DFT results

1. Sn2PbSi [R3m]: optB86b-vdW electronic density of states near the Fermi level (within about 0.2 eV) 0.159 states/eV per atom
2. GeHfO₄ [I4̄m2]: r²SCAN+D3(BJ) static relative permittivity 12
3. Mg₂Se₅TeZn₄ [P3]: GGA-PBEsol hole conductivity effective mass (directional harmonic mean) 0.313 mₑ, Hill shear modulus 20.94 GPa, Young's modulus (Voigt–Reuss–Hill average) 55.79 GPa, C11 86.13 GPa, C12 44.37 GPa, C13 35.70 GPa
4. LuSbTe [I4/mmm]: HSE minimum optical phonon frequency ω_min at the Γ point (imaginary modes negative) -101.2 cm-1
5. AgSn₂SrZn [I4̄m2], at the lattice parameters of SrMgAgSn₂: WC electronic density of states near the Fermi level (within about 0.2 eV) 0.223 states/eV per atom
6. AuMgPtSc [F4̄3m]: r²SCAN C44 54.84 GPa, Voigt-Reuss-Hill Poisson ratio ν_VRH 0.355, longitudinal sound velocity v_l (polycrystalline) 4.005 km s⁻¹, polycrystalline shear wave velocity 1.899 km s⁻¹, θ_D^el 245.0 K
7. B₄NP₃ [P3m1]: vdW-DF3-opt2 cell volume per atom 10 Å³ per atom
8. CCuMo₂ [P6₃/mmc]: MS-B86bl formation energy from the elements 0.2 eV atom⁻¹
9. MgTiZn [P4/nmm]: MACE-MPA-0 (machine-learned potential) (remark: doubtful: it relaxed to a cell whose proportions differ from the given one's by over 8%) bulk elastic modulus 65 GPa
10. Ca₂Ge₂NiRu [P4̄m2]: PET-OMat-S (machine-learned potential) bulk elastic modulus 61 GPa
11. Ge₂NbO₈Y [I4̄]: r²SCAN (remark: doubtful) electron band mass 2.75 mₑ
12. Ca₂PdPt [Fm3̄m]: HSE (remark: doubtful) average v_F 6.587 10⁵ m/s